Simulation summary

We ran HISS on C on O's site next to La on Hf's site in monoclinic HfO2 (P21/c) (on the O site with 4 Hf neighbours at a mean 2.20 Å, net spin 1 μB at charge -2 and 0 μB at charge -3, in a metastable form at charge -3) (remark: the pair isn't bound at some charges; this method missed its lab check) and found that its E(2-/3-) - E_VBM is 4.70 eV and its E_CBM - E(2-/3-) is 1.87 eV. We ran HSE06 hybrid DFT on interstitial silver (Ag_i) in B4C (Cm, No. 8) (remark: a lower state may be missing; less sure for a partly filled d or f shell; the host's gap may be too narrow; this method missed its lab check) and found that its E(1+/1-) - E_VBM is 2.67 eV and its E_CBM - E(1+/1-) is 1.14 eV. When K on Ba's site in tetragonal BaTiO3 (P4mm) is calculated with DD-RSH-CAM (remark: the perfect host is probably unstable at 0 K; this method missed its lab check), the E(1+/1-) - E_VBM is 1.16 eV and the E_CBM - E(1+/1-) is 3.16 eV. When lithium on the bismuth site (Li_Bi) in rhombohedral Bi2Se3 is calculated with DD-RSH-CAM + a hydrogenic model with r2SCAN's band mass (remark: spin-orbit coupling matters here, and is left out; this method missed its lab check), the E(0/1-) - E_VBM is 0.00 eV, the E_CBM - E(0/1-) is 0.75 eV, the E(1-/2-) - E_VBM is 0.00 eV and the E_CBM - E(1-/2-) is 0.75 eV. When osmium on the titanium site (Os_Ti) in rutile TiO2 (net magnetization 2 μB (q = 0), 1 μB (q = -1)) is calculated with HSE06 hybrid DFT (remark: depends on the cell's size), the E(0/1-) - E_VBM is 2.76 eV and the E_CBM - E(0/1-) is 0.66 eV. We ran DD-r2SCAN on a defect pair of nitrogen on the oxygen site and yttrium on the hafnium site (N_O–Y_Hf) in HfSiO4 (I41/amd, No. 141) (ground-state structure at each charge state q) (remark: the pair may not be bound; not checked against measurements) and found that its E(1-/2-) - E_VBM is 4.03 eV, its d(ET − EV)/dp, -1/-2 level is 8 meV/GPa and its pressure coefficient of EC − ε(-1/-2) is 16 meV/GPa. When antisite phosphorus on the gallium sublattice (P_Ga) in 3C-GaP (net magnetization 1 μB (q = +1), 0 μB (q = 0)) is calculated with HSE06 hybrid DFT, the E(1+/0) - E_VBM is 1.23 eV and the E_CBM - E(1+/0) is 1.03 eV. When interstitial ruthenium (Ru_i) in ordered Mg0.5Zn0.5Se (P-4m2, No. 115) (ordered alloy) is calculated with G₀W₀@r2SCAN + r2SCAN+rVV10 relaxation energies (remark: a lower state may be missing; less sure for a partly filled d or f shell; the host's gap may be too narrow; not converged with the cell's size; not checked against measurements), the E(2+/1+) - E_VBM is 1.55 eV.